When Ta14SiGe [Cmmm, orthorhombic] is calculated with AM05 (remark: doubtful: it includes the strain energy of another functional's geometry), the energy of mixing from Ta7Ge and Ta7Si in the I4/mmm structure is 0.257 meV/atom.